PdFeCl4 (space group I-4), spins up-up-down-down
functional: r2SCAN meta-GGA
net moment: 0.00 μB/atom

Ba6Re2N6O (space group No. 148)
functional: HSE06 hybrid DFT
net moment: 0.00 μB/atom

C14H8Fe2N6O4S4 (space group P-1), at 4 GPa
functional: SCAN
net moment: 0.05 μB/atom

V4TiSSe9 (space group No. 156)
functional: DFT-LDA
net moment: 0.16 μB/atom

CuCl2, sheet, +2.4% uniaxial strain in its plane, at right angles to a shortest lattice vector
functional: DFT (PBEsol)
net moment: 0.31 μB/atom

ErLuNi2Ga4 (space group Amm2)
functional: HSE06 hybrid DFT
net moment: 0.40 μB/atom

cesium nickel tribromide (space group No. 194)
functional: DFT (PBEsol)
net moment: 0.40 μB/atom

Sc2MnTiO6 (space group No. 146)
functional: DFT (PBEsol)
net moment: 0.50 μB/atom

Co4FePtNi12 (space group No. 2), -1% axial strain in the [100] direction
functional: DFT (PBEsol)
net moment: 0.97 μB/atom

UHf2O6 (space group No. 12)
functional: r2SCAN meta-GGA
net moment: 0.22 μB/atom

AuCuFe2O4 (space group P-6m2), -1.2% biaxial strain in the (0001) plane
functional: DFT (PBEsol)
remark: doubtful: it relaxed to a cell whose proportions differ from the given one's by over 8%
net moment: 0.26 μB/atom

TiMnIrRu (space group No. 215)
functional: HSE06 hybrid DFT
net moment: 1.08 μB/atom

MgVCo4Ga2 (space group No. 123)
functional: LAK
remark: doubtful
net moment: 0.23 μB/atom

TlNiF3 (space group Pm-3m), on the lattice of TlPdF3
functional: DFT-LDA
net moment: 0.40 μB/atom
measured: unstrained TlNiF3 (6H, P63/mmc): saturation moment per atom = 0.084 μB (77 K)

FeNi5 (space group Pmmm), +1.12% shear strain between [001] and [010]
functional: DFT-LDA
net moment: 0.94 μB/atom

Pt4NiGa (space group No. 65), spins antiparallel between neighbouring (110) planes
functional: r2SCAN meta-GGA
net moment: 0.00 μB/atom

NiCo2HfO6 (space group No. 146), +1.6% (0001) biaxial strain
functional: HSE06 hybrid DFT
net moment: 0.20 μB/atom

pyrochlore Y2V2O7
functional: vdW-DF2
net moment: 0.18 μB/atom

rhombohedral BFO, +2% biaxial strain parallel to (11-20), zero out-of-plane strain
functional: mTASK
net moment: 0.00 μB/atom
measured: BiFeO3 (perovskite): saturation moment per atom = 0.01 μB (in a saturating field, 5 K, weak ferromagnetism of canted antiferromagnet, epitaxial film, SQUID magnetometry)

Fe2Pd3Ni3 (space group No. 6), +1.5% (001) biaxial strain
functional: PBEsol+SOC
net moment: 1.05 μB/atom

MnFe2PdPt2 (space group P4mm), on the lattice of MnFe2PdNi2
functional: DFT-LDA
net moment: 1.36 μB/atom

Lu2FeO4 (space group No. 139), in the La2FeO4 lattice
functional: DFT (PBEsol)
net moment: 0.44 μB/atom

Hf2FeIn (space group P4/mmm)
functional: rSCAN
net moment: 0.13 μB/atom

NiRh7Pd2 (space group No. 5)
functional: HSE06 hybrid DFT
net moment: 1.14 μB/atom